DFT results

rev-vdW-DF2 gives a neutral silver monovacancy (V_Ag) (site 1 of 3) in GaAg5Ba6 (C2/m, No. 12) (cell size N_atoms = 24) a N(E) within ~0.4 eV of EF of 0.792 states/eV per atom. HSE06 predicts that cobalt substituting for germanium (Co_Ge) in A15 niobium-germanium (site fraction 1/8) has a N(E) within ~0.4 eV of EF of 0.801 states/eV per atom.